S substituting for Al at the coincidence interface of NiAl(110) with Si-terminated 3C-SiC(111), one solute atom per 1.16 nm², matched at 10:14 surface cells, rotated by 10.9°, SiC strained by 1.4% and -0.6%; r2SCAN meta-GGA (remark: not checked against measurements; an idealized interface, with no sites tried inside the SiC); E_FS^seg, bulk NiAl substitutional site to NiAl fracture surface (negative if bound): -2.16 eV
Cl-for-Ni substitution at the coincidence-type interphase boundary between (110)-oriented NiAl and (0001)-oriented Ru, one solute atom per 0.93 nm², with Ru strained -0.2% and -2.2% to fit a 8:15 surface-cell match at 30° rotation; r2SCAN meta-GGA (remark: not checked against measurements; an idealized interface, with no sites tried inside the Ru; the conductor would break within itself first); E_FS^seg, bulk NiAl substitutional site to NiAl fracture surface (negative if bound): -4.99 eV
substitutional Cl on Ni sites at the NiAl(110)/TaN(0001) interface (WC-type TaN, Ta-terminated), area per solute 1.51 nm², supercell with 13:20 surface cells, rotation angle 16.1°, in-plane strains in TaN of 1.5% and -0.6%; r2SCAN meta-GGA (remark: not checked against measurements; an idealized interface, with no sites tried inside the TaN; the host has moments that may be an artifact; the conductor would break within itself first); impurity segregation energy to the cleaved TaN face from substitutional solution in bulk NiAl (negative favours segregation): -6.45 eV
substitutional Ni on Al sites at the NiAl(110)/O-terminated α-quartz SiO₂(0001) coincidence interface, SiO₂ strained 2.9% and 0.8% to fit a 15:8 surface-cell match at 30°, antisite density one per 1.74 nm²; r2SCAN meta-GGA (remark: not checked against measurements; an idealized interface, with no sites tried inside the SiO2; the partner has distorted; the conductor would break within itself first; the fracture surfaces are metastable; the bare oxygen-rich face may have a lower form); antisite segregation energy to the free NiAl fracture surface relative to a substitutional site in bulk NiAl (negative if bound): -0.74 eV